First-principles data

According to PBE, a sheet of Ga6Te3SeS2 (remark: doubtful: the cell and its end members may not have kept one structure) has a mixing enthalpy ΔH_mix with respect to Ga2TeSe and Ga2TeS in the same 2D structure of -1.584 meV/atom.